- MgTiO3(0001)/GeS(100) heterojunction: r2SCAN+rVV10 with HSE06 band edges VBO (MgTiO3 − GeS) -2.26 eV, CBO (MgTiO3 − GeS) 1.32 eV
- BaTe3(100)/Sm2O2S(0001) heterojunction: r2SCAN+rVV10 with HSE06 band edges (remark: 4f levels left out) VBO (BaTe3 − Sm2O2S) 0.487 eV, CBO (BaTe3 − Sm2O2S) -2.06 eV
- RbCaF3(100)/SnO2(100) heterojunction: r2SCAN+rVV10 with HSE06 band edges VBO (RbCaF3 − SnO2) -1.64 eV, CBO (RbCaF3 − SnO2) 4.23 eV
- CaS(100)/BaTe3(100) heterojunction, fit 2: r2SCAN+rVV10 with HSE06 band edges VBO (CaS − BaTe3) 0.0223 eV, CBO (CaS − BaTe3) 2.04 eV
- Pm-3m SrZrO3(100) on P4/nmm NdOBr(001): r2SCAN+rVV10 with HSE06 band edges (remark: 4f levels left out) VBO (SrZrO3 − NdOBr) 2.25 eV, CBO (SrZrO3 − NdOBr) 1.60 eV
- ZnSe(110)/tetragonal BaTiO3(100) heterojunction, fit 4: r2SCAN+rVV10 with HSE06 band edges VBO (ZnSe − BaTiO3) 1.53 eV, CBO (ZnSe − BaTiO3) 0.583 eV
- LaAsTe(001)/RbI(100) heterojunction: r2SCAN+rVV10 with HSE06 band edges VBO (LaAsTe − RbI) 2.47 eV, CBO (LaAsTe − RbI) -1.68 eV
- SrCaSn(100)/4H SiC(11-20) heterojunction: r2SCAN+rVV10 with HSE06 band edges VBO (SrCaSn − SiC) 1.74 eV, CBO (SrCaSn − SiC) -0.782 eV
- CaF2(111)/SrAu2O4(110) heterojunction: r2SCAN+rVV10 with HSE06 band edges VBO (CaF2 − SrAu2O4) -3.20 eV, CBO (CaF2 − SrAu2O4) 3.16 eV
- cubic ZrO2(111)/As2Te3(001) heterojunction: r2SCAN+rVV10 with HSE06 band edges VBO (ZrO2 − As2Te3) -2.89 eV, CBO (ZrO2 − As2Te3) 1.44 eV
- PbSe(100)/LaCuO2(01-12) heterojunction: r2SCAN+rVV10 with HSE06 band edges VBO (PbSe − LaCuO2) 1.28 eV, CBO (PbSe − LaCuO2) -2.23 eV
- RbCaF3(100)/MgH2(100) heterojunction: r2SCAN+rVV10 with HSE06 band edges VBO (RbCaF3 − MgH2) -3.55 eV, CBO (RbCaF3 − MgH2) 0.290 eV